Calculated properties

[HSE06, as a correction to r2SCAN+rVV10] Cu2ZnSiS4 (Pc), (010) surface, atoms: as cut: HSE06-calculated ionization energy (IE) = 5.26 eV, E_vac − EC (HSE06) = 2.16 eV
[r2SCAN+rVV10] Hg₂GeSe₄ (I-4, tetragonal): magnetization M = 0.00 μ_B/atom
[r²SCAN] Fe4Ni (Fmmm), (113) surface: specific surface energy = 2.50 J m⁻²
[r²SCAN] NbWB (Cmcm, orthorhombic): magnetization M = 0.00 μ_B/atom